DFT results

Formula, System, Method, Remark, Result
amorphous gallium-zinc oxide (2:1 Ga:Zn), "O atom (bonded to 2 Ga and 1 Zn at 1.86 to 1.92 Å), non-defective cell, melt-quench realization 5", HSE06 on r2SCAN geometries, such values missed their lab check; a learned potential made the glass, ¹⁷O quadrupolar coupling constant C_Q 2.73 MHz
"H-transfer step from adsorbed CH₃CHOH to the Pt(111) surface, CH₃CHOH* → CH₃COH* + H*", -, harmonic transition-state theory on rev-vdW-DF2, this method missed its lab check on barriers, "log₁₀ of the forward rate constant kf (s⁻¹) at 200 °C 9.4; log₁₀ of the forward rate constant kf (s⁻¹) at 300 °C 9.9; log₁₀ of the forward rate constant kf (s⁻¹) at 400 °C 10.4; log10 of the reverse rate coefficient in s⁻¹ per surface site at 300 °C, for unit coverages of the reacting species 4.6"